FeNTi in #129, spiral order, spins rotating in 90° steps
functional: rVV10
density of states N(E) averaged over approximately EF ± 0.4 eV: 0.797 states/eV per atom
maximum atom-resolved spin moment: 1.636 μB
relative energy ΔE (FM start = 0): 147.6 meV per Fe atom

Mo2Ni2W in #107, -2.4% uniaxial deformation along [001], cell otherwise fixed
functional: WC
density of states N(E) averaged over approximately EF ± 0.2 eV: 0.337 states/eV per atom

C3Nb2Ta2Ti2 in #12, (001) plane strained biaxially by +1.5%
functional: LDA+SOC
density of states N(E) averaged over approximately EF ± 0.2 eV: 0.673 states/eV per atom

Cu6TaTi2 in #191, at p = 1.5 GPa
functional: PBEsol
volume: 13 Å^3/atom

YLuSi2O7 in C2
functional: MACE-MPA-0 (machine-learned potential)
Hill shear modulus: 63.67 GPa
Young's modulus E in the Hill approximation: 166.1 GPa
Hill-averaged Poisson ratio: 0.305
aggregate compressional wave velocity VP: 6.737 km/s
vt (polycrystal): 3.571 km/s
ΘD (elastic): 504.5 K

CoRh in #12
functional: PBEsol
shortest interatomic distance involving Rh: 2.518 Å

TiCrAlC in P-3m1
functional: r2SCAN
cell length a: 2.952 Å
lattice parameter c: 13.07 Å
D_calc: 4.677 g/cm³
average nearest-neighbor distance: 2.185 Å

NbV in #25
functional: HSE06
remark: doubtful: it relaxed to a cell whose proportions differ from the given one's by over 8%
lowest ω_opt(Γ) (< 0 if imaginary): 53.16 cm⁻¹

CoFe8PdPt6 in #2, at p = 20 GPa
functional: r2SCAN
magnetic moment: 1.8 μB per atom

BeCd3S2Se2 in #160
functional: HSE06
theoretical electronic band gap: 1.9 eV

Ta7Cu6 in R-3m, +1% biaxial strain in the (0001) plane
functional: ADP (force field)
strain energy: 2.597 meV/atom
direction-averaged in-plane stress σip (positive for tension): 2.659 GPa

In2Ni3Pd2 in #12
functional: r2SCAN
remark: without LO-TO splitting
maximum zone-center phonon frequency (no LO-TO splitting): 213 cm⁻¹

Br4C4S3 in #2, (010) plane strained biaxially by -1.5%
functional: HSE06+D3
theoretical minimum direct band gap: 2.736 eV

hafnium diantimonide (HfSb2) in #62
functional: PBEsol
density of states N(E) averaged over approximately EF ± 0.4 eV: 0.248 states/eV per atom

HLa2LiO3 in #71
functional: r2SCAN
enthalpy of formation: -2.8 eV/atom

FeH3Na in #194, spiral order, spins rotating in 90° steps
functional: LDA
remark: doubtful: the result may have an error that comes from the set-up or the analysis
maximum atom-resolved spin moment: 0.000 μB

VPd3 in Pm-3m, +1% biaxial strain in the (001) plane
functional: WC
density of states N(E) averaged over approximately EF ± 0.2 eV: 1.214 states/eV per atom
spin polarisation of the electronic states near the Fermi level: 87.76 %
maximum atom-resolved spin moment: 1.361 μB

Ca2Sb2Zn in #12
functional: r2SCAN
D_calc: 4.715 g/cm³
average nearest-neighbor distance: 2.870 Å
cell length a: 12.28 Å
unit-cell parameter b: 4.379 Å
lattice parameter c: 11.82 Å
lattice parameter β (conventional cell): 120.4 degrees

antimony trichloride (SbCl3) in #162
functional: r²SCAN+rVV10
K0: 12 GPa

Al2Ir3Mn in #164, at p = 10 GPa
functional: PBEsol
magnetic moment: 0.7 μB per atom

Cd2Cu2Pd in #166
functional: LDA
density of states N(E) averaged over approximately EF ± 0.2 eV: 0.296 states/eV per atom

CoNiSn4 in #97
functional: optB86b-vdW
volume: 19 Å^3/atom

Ag2CdGeSSe3 in #39
functional: r2SCAN
directional harmonic mean hole mass ⟨1/mh*⟩⁻¹: 0.213 m_e
relative energy vs. Cm ordering: 1.042 meV/atom

Tl2Ni3Se4 in Fmmm, +3.6% shear strain between [010] and [100]
functional: r2SCAN
strain energy: 1.310 meV/atom
τ: 0.517 GPa